monoclinic CrSb2S4I [C2/m] by r2SCAN+rVV10 => density-of-states mass of the electrons 3.48 mₑ, electron mass in the lightest direction 1.05 mₑ, electron mass in the heaviest direction 5.00 mₑ, electrons' distance to the next band at their edge 0.48 eV, density-of-states mass of the holes 2.90 mₑ, hole mass in the lightest direction 0.40 mₑ